Calculated properties

O solute at the (10-12)[1-210] STGB in hcp Ru, interstitial solute, areal density 5.84 nm⁻² / LAK + Landauer transport (remark: the same calculation in r2SCAN missed its lab check on pure metals' clean boundaries) / specific resistance added to the clean boundary's: 0.22 fΩ m² / specific resistance: 0.769 fΩ m² / mean electron reflection probability: 57.3 % / Landauer conductance per area: 0.7455 ×10¹⁵ S/m²
Al-decorated (001) Σ5 twist GB in BCC Mo, on Mo sites, solute coverage 1.01 atoms/nm² / r2SCAN + Landauer transport (remark: this method missed its lab check on pure metals' clean boundaries; may not be converged) / specific resistance added to the clean boundary's: 0.030 fΩ m² / specific resistance: 1.15 fΩ m² / mean electron reflection probability: 58.7 % / Landauer conductance per area: 0.5103 ×10¹⁵ S/m²
Sc in the Σ = 5 (310) symmetric tilt boundary of fcc Cu, tilt axis [001], on Cu sites, solute coverage 4.95 atoms/nm² / r2SCAN + Landauer transport (remark: this method missed its lab check on pure metals' clean boundaries; may not be converged) / specific resistance added to the clean boundary's: 0.18 fΩ m² / specific resistance: 0.333 fΩ m² / mean electron reflection probability: 27.6 % / Landauer conductance per area: 0.8294 ×10¹⁵ S/m²
Mg in the Σ = 5 (210) symmetric tilt boundary of fcc Rh, tilt axis [001], on Rh sites, solute coverage 6.19 atoms/nm² / LAK + Landauer transport (remark: the same calculation in r2SCAN missed its lab check on pure metals' clean boundaries; may not be converged) / specific resistance added to the clean boundary's: 0.295 fΩ m² / specific resistance: 0.596 fΩ m² / mean electron reflection probability: 58.6 % / Landauer conductance per area: 0.9827 ×10¹⁵ S/m²
Si substituting for Ni at the Σ3 (111)[1-10] symmetric tilt grain boundary in CsCl-type NiAl, 3.52 solute atoms per nm² / PBEsol + Landauer transport (remark: the same calculation in r2SCAN missed its lab check on pure metals' clean boundaries; may not be converged) / specific resistance added to the clean boundary's: 0.365 fΩ m² / specific resistance: 1.04 fΩ m² / mean electron reflection probability: 53.1 % / Landauer conductance per area: 0.5088 ×10¹⁵ S/m²
chlorine replacing ruthenium at a Σ5 (310)[001] symmetrical tilt boundary in CsCl-structured RuAl, solute coverage of 1.18 nm⁻² / r2SCAN + Landauer transport (remark: this method missed its lab check on pure metals' clean boundaries; may not be converged) / specific resistance added to the clean boundary's: -0.19 fΩ m² / specific resistance: 2.19 fΩ m² / mean electron reflection probability: 74.1 % / Landauer conductance per area: 0.3385 ×10¹⁵ S/m²